DFT results

H-terminated Si(110) except at the reaction site, reaction PCl3(g) → PCl2* + Cl* (dissociative adsorption) at two bonded surface atoms (bare Si and bare Si), 1.25 nm² cell; RPBE//r²SCAN+rVV10 (remark: not checked against measurements); E_ads before reaction (negative = bound) 0.31 eV; ΔE_rxn from the separated reactants to the product -1.84 eV
hydroxylated α-cristobalite SiO2(101) with 4.9 single silanols per nm², reaction O-TaCl4* + H2O → O-TaCl3(OH)* + HCl (co-reactant's ligand exchange; following O-H* + TaCl5 → O-TaCl4* + HCl; the grafted Ta is bonded to one O and one OH of the surface), 1.63 nm² cell; rev-vdW-DF2//r²SCAN+rVV10 (remark: not checked against measurements); E_ads before reaction (negative = bound) -1.13 eV; reaction energy ΔE, separated reactants → separated products 0.01 eV; E_rxn at the most stable site found (separated products vs. separated reactants) -0.14 eV; reaction energy ΔE, separated reactants → adsorbed products (before desorption) -0.38 eV; ΔE_des of the gaseous product 0.39 eV